At the DFT (PBEsol) level, rhombohedral Sb [R3̄m, rhombohedral] (remark: doubtful) shows a density of states within about 0.2 eV of the Fermi level of 0.073 states/eV per atom and an energy relative to the Pm-3m structure of -47.31 meV/atom.

According to DFT (PBEsol), A15 Mo₃Ga has a density of states within about 0.2 eV of the Fermi level of 0.452 states/eV per atom.

According to DFT (PBEsol), rhombohedral CdTiBi₂ [R3̄m, rhombohedral] has a density of states within about 0.2 eV of the Fermi level of 0.721 states/eV per atom and a mean Fermi velocity of 4.914 10⁵ m/s.

According to SCAN, tetragonal MoGeSi [I4mm, tetragonal] ((001) biaxial strain, ε_∥ = +2.4%, ε_⊥ = 0) (remark: doubtful) has a density of states within about 0.2 eV of the Fermi level of 0.071 states/eV per atom.

At the DFT (PBE) level, trigonal PtCuAl₃ [P3m1, trigonal] shows a density of states within about 0.2 eV of the Fermi level of 0.201 states/eV per atom, a shear modulus (Hill average) of 69.76 GPa, a Young's modulus (Hill average) of 176.3 GPa, an elastic constant C11 of 204.5 GPa, an elastic constant C12 of 85.37 GPa and an elastic constant C13 of 63.33 GPa.

According to DFT (PBE), tetragonal Sr₂RuSnO₆ [I4/m, tetragonal] (+4.5% strain along [110], no Poisson relaxation) has a density of states within about 0.2 eV of the Fermi level of 0.403 states/eV per atom, a spin polarisation near the Fermi level of -99.02 % and a largest spin moment on one atom of 1.368 μB.

According to DFT (LDA), trigonal NbMoS₃Se [P3m1, trigonal] (pressure: 0.5 GPa) has a density of states within about 0.2 eV of the Fermi level of 0.457 states/eV per atom.

At the DFT (PBEsol) level, CuZnTe2 [Pmc21] shows a density of states within about 0.2 eV of the Fermi level of 0.529 states/eV per atom.

According to PW91, face-centered cubic Ru has a density of states within about 0.2 eV of the Fermi level of 1.118 states/eV per atom, a mean Fermi velocity of 6.666 10⁵ m/s, a shear modulus (Hill average) of 186.1 GPa, a Young's modulus (Hill average) of 464.3 GPa, an elastic constant C11 of 471.9 GPa and an elastic constant C12 of 223.9 GPa. Experimentally, Ru (P63/mmc) has a Young's modulus of 414 GPa (annealed). Experimentally, Ru (hcp, P63/mmc) has a shear modulus of 173 GPa.

According to DFT (r2SCAN), rhombohedral TiMo₃ [R3̄m, rhombohedral] has a density of states within about 0.2 eV of the Fermi level of 0.755 states/eV per atom and a mean Fermi velocity of 5.576 10⁵ m/s.

At the LDA (VWN) level, L12 CuNi₃ (pressure: 6 GPa) (remark: doubtful) shows a density of states within about 0.2 eV of the Fermi level of 1.293 states/eV per atom and a spin polarisation near the Fermi level of -39.45 %.

According to DFT (r2SCAN), tetragonal Cr₂Ga [I4/mmm, tetragonal] (fixed Cr₂Al cell) has a density of states within about 0.2 eV of the Fermi level of 0.754 states/eV per atom and a mean Fermi velocity of 3.129 10⁵ m/s.

According to DFT (PBEsol), trigonal PdNiIn₃ [P3m1, trigonal] ([0001] axis strained uniaxially by +0.75%) has a density of states within about 0.2 eV of the Fermi level of 0.304 states/eV per atom and a uniaxial stress, positive in tension of 1.299 GPa.

At the GFN1-xTB (tight binding) level, a 2D slab of WMo₂ReS₈ (+1.2% in-plane biaxial strain) shows a density of states within about 0.2 eV of the Fermi level of 0.287 states/eV per atom, an energy relative to the unstrained cell of 2.785 meV/atom and a mean in-plane stress, positive in tension of 1.239 N/m.

According to DFT (PBE), orthorhombic WMoN₂ [Pnnm, orthorhombic] ((001) in-plane biaxial strain of -0.8%) has a density of states within about 0.2 eV of the Fermi level of 0.426 states/eV per atom and a mean in-plane stress, positive in tension of -5.836 GPa.

According to DFT (PBEsol), rhombohedral LaPdCu₄ [R3m, rhombohedral] has a density of states within about 0.2 eV of the Fermi level of 0.510 states/eV per atom.

At the DFT (PBEsol) level, BeNi [Pm-3m] shows a density of states within about 0.2 eV of the Fermi level of 0.469 states/eV per atom and a mean Fermi velocity of 4.322 10⁵ m/s.

According to DFT (PBEsol), cubic CoGe [Pm3̄m, cubic] has a density of states within about 0.2 eV of the Fermi level of 0.794 states/eV per atom, a mean Fermi velocity of 3.137 10⁵ m/s, a spin polarisation near the Fermi level of -47.49 %, a shear modulus (Hill average) of 32.62 GPa, a Young's modulus (Hill average) of 92.11 GPa and an elastic constant C11 of 210.3 GPa.

At the WC level, tetragonal SrAl₂GeO₆ [P4/mmm, tetragonal] (pressure: 2 GPa) shows a density of states within about 0.2 eV of the Fermi level of 0.677 states/eV per atom.

According to PBE+SOC, orthorhombic Ag₂CuSn [Pmm2, orthorhombic] has a density of states within about 0.2 eV of the Fermi level of 0.271 states/eV per atom.

According to DFT (PBEsol), hexagonal HfZr₃ [P6̄m2, hexagonal] has a density of states within about 0.2 eV of the Fermi level of 0.977 states/eV per atom and a mean Fermi velocity of 3.068 10⁵ m/s.

According to r2SCAN+rVV10, monoclinic SnWTe₄ [P2/m, monoclinic] has a density of states within about 0.2 eV of the Fermi level of 0.463 states/eV per atom.

At the DFT (PBE) level, orthorhombic Co₂PAs [Pmc2₁, orthorhombic] ((001) in-plane biaxial strain of -2.4%) shows a density of states within about 0.2 eV of the Fermi level of 0.475 states/eV per atom.

According to DFT (LDA), hexagonal Mn₂IrCoGe₂ [P6̄m2, hexagonal] has a density of states within about 0.2 eV of the Fermi level of 0.755 states/eV per atom, a spin polarisation near the Fermi level of -4.60 % and a largest spin moment on one atom of 2.449 μB.